Y2BaO4 (Fd-3m, no. 227), at 300 kelvin / r2SCAN meta-GGA / force from third-order IFCs as % of that from second-order IFCs at classical thermal displacements: 15 / four-phonon scattering as a percentage of all scattering of heat-carrying phonons: 3 / coherence contribution to lattice thermal conductivity in percent: 6
HgZnTe2 (I-42d), electrons / HSE06 + SOC / Seebeck coefficient at 600 K and a carrier concentration of 1e+18 cm⁻³: -247 uV/K / Seebeck coefficient at 600 K and a carrier concentration of 1e+19 cm⁻³: -97 uV/K
Pb2OF2 (P42/nmc) / r2SCAN meta-GGA / Pb-projected ⟨ωph⟩: 86 cm-1 / O-projected ⟨ωph⟩: 361 cm-1 / F-projected ⟨ωph⟩: 179 cm-1
La6Ge2RuS14 (P3) / r2SCAN meta-GGA / largest squared electromechanical coupling factor for thickness-shear vibration: 3.4 % / highest e31,f under substrate clamping: 0.72 C/m2 / largest energy harvesting figure of merit e31,f²/ε: 3.1 GPa
Zn2CoTeO6 (C2/c), at 300 K / r2SCAN+U / phonon frequency below which 50% of the heat is carried: 53 cm-1 / phonon frequency below which 90% of the heat is carried: 112 cm-1
Ba3Te2O9 (P63/mmc, no. 194), at 600 kelvin / r2SCAN meta-GGA / phonon thermal conductivity along the a axis: 1.1 W m-1 K-1 / lattice contribution to the b-axis thermal conductivity: 1.1 W m-1 K-1 / κ_lat (c axis): 1.4 W m-1 K-1
HfY2O5 (Cmcm, no. 63) / r2SCAN meta-GGA / electron Fröhlich coupling constant: 1.89 / electron-polaron binding energy Eb: 147 meV / conduction-band polaron mass: 0.76 m₀ / Fröhlich coupling constant α for holes: 3.74 / binding energy E_pol of a hole polaron: 299 meV / polaron-renormalized hole effective mass: 5.4 m₀
Hg4MgS5 (I-4m2, no. 119) / r2SCAN+rVV10 and r2SCAN / ν of the strongest IR band: 182 cm-1 / IR intensity of the most intense mode: 2037 km/mol / total infrared intensity: 4181 km/mol / maximum polar-mode LO frequency ωLO: 368 cm-1
sulvanite VCu3S4 (P-43m, no. 215), at 600 kelvin / r2SCAN meta-GGA / 50% quantile of the κL-weighted phonon frequency distribution for a 100 nm grain size: 50 cm-1 / 90% quantile of the κL-weighted phonon frequency distribution for a 100 nm grain size: 80 cm-1
orthorhombic Bi2Se3 / r2SCAN+rVV10 and r2SCAN / dominant Raman mode frequency: 164 cm-1 / percent area of the most intense Raman band: 55 / scattering efficiency of the most intense Raman band: 74000 ×10⁻⁹ per cm per sr / Raman efficiency (total): 140000 ×10⁻⁹ per cm per sr / ⟨ε∞⟩: 15.14 [expt.: Bi2Se3 (phase not stated): electronic permittivity 29 (in the basal plane, 15 K, infrared reflectance)]
Al6Ru (Cmcm, no. 63) / r2SCAN meta-GGA / average on-site force constant of Ru: 232 N/m / average on-site force constant of Al: 116 N/m
Cs4SrI6 (R-3c) / r2SCAN+rVV10 / root-mean-square displacement of Cs along one axis at 0 K: 0.054 angstrom / root-mean-square displacement of Sr along one axis at 0 K: 0.049 angstrom / root-mean-square displacement of I along one axis at 0 K: 0.053 angstrom